DFT results

SevenNet-l3i5+D3(BJ) (machine-learned potential) predicts that CdSnO₃ (cadmium metastannate) (R32) has a lowest zone-centre optic mode frequency (negative when imaginary) of 73.50 cm^-1.

LDA predicts that Si₄Ti₂VZr (Pmmm) (at 3 GPa) has a cell volume per atom of 14 Å^3/atom.

revPBE gives Al₂O₆PbTi (P4/mmm) (remark: doubtful) an average electron effective mass of 1.17 m0.

r2SCAN predicts that YIn2AlO6 (R3) has a cell volume per atom of 12 Å^3/atom.